DFT results

Q: What does r2SCAN+rVV10 give for the band of the Ge-Cl stretch of Cl bonded to Ge (one mode per cell) at the reacting site before the step SiCl2(g) + Cl* → SiCl3* (at a surface Ge atom next to Si) on Si(001)-(2×1) surface covered with adsorbed chlorine (in-plane cell area of 2.4 nm²)?
A: The ω$_{harm}$ is 399 cm^-1.

Task: estimate the RPBE at r2SCAN's lattice result for the $\mathrm{B_{Si}}$-$\mathrm{F_{O}}$ complex in alpha-quartz silicon dioxide (charge 0, C1 symmetry, local vibrational mode: the 2nd highest of 5) (remark: its lab check passed, but had no case like this).
Answer: harmonic vibrational wavenumber 1295 cm^-1